First-principles data

With r2SCAN+SOC, we obtain for a Ta substitutional on Nb in K₃ZrNb₂O₉ (P3̄m1, trigonal) (1 in 6) (remark: doubtful: it includes the strain energy of another functional's geometry) a substitution energy of -0.77 eV.
With r²SCAN, we obtain for a neutral vacant O site (6-fold site) in Na₆S₂O₉ (I4/mmm, tetragonal) (34-atom cell, from the pure elements) a defect formation energy of 5.57 eV.
Calculations on the HfAu₄Ga (100) surface (Cmmm, orthorhombic) (9.8 Å film) with PBEsol yield a calculated band gap of 0.00 eV.
Calculations on Cu₂AgTaSSe₃ (Cm, monoclinic) with BEEF-vdW yield a hole mass (harmonic mean over directions) of 0.772 m_e and an energy of mixing from Ag3TaSSe3 and Cu3TaSSe3 in the R3m structure of -7.236 meV/atom.